First-principles data

[GGA-PBEsol] Th hopping along the Ir/TiN coincidence interface (Ir(111) ∥ TiN(111), Ti-terminated), coincidence-site match of 16:13 surface cells, θ = 13.9°, TiN strain 0.8%, 0.8% (remark: the same calculation in r2SCAN missed its lab check; an idealized interface): migration energy of the substitutional thorium–iridium vacancy complex along [-101] = 2.83 eV, migration energy of the substitutional thorium–iridium vacancy complex along [1-21] = 2.83 eV